Within r2SCAN, In3Sc7 [Immm] is found to have a Fermi-level density of states of 0.57 per eV per atom.
Co2Zr2Si [Cmmm] was studied in r2SCAN, where its single-crystal elastic constant C44 equals 34.3 GPa, its single-crystal elastic constant C55 equals 59.8 GPa and its single-crystal elastic constant C66 equals 70.2 GPa.
SnPdRhSrSb [P4/nmm] was studied in r2SCAN, where its ratio of absorption cross-section to particle volume for a small sphere suspended in water at wavelengths of 400 to 700 nm equals 34 μm²/μm³ and its ratio of absorption cross-section to particle volume for a small sphere suspended in water at wavelengths of 700 to 1350 nm equals 6.9 μm²/μm³.
Within r2SCAN+rVV10, C5H7CdCl2N3O3 [P-1] is found to have an electron DOS mass m_de of 9.8 mₑ, a N_c at 300 K of 7.7e+20 cm^-3, an energy separation to the next conduction band of 0.09 eV, an effective mass (holes) of 5.9 mₑ, a hole DOS effective mass of 8.8 mₑ and a N_V (300 K) of 6.6e+20 cm^-3.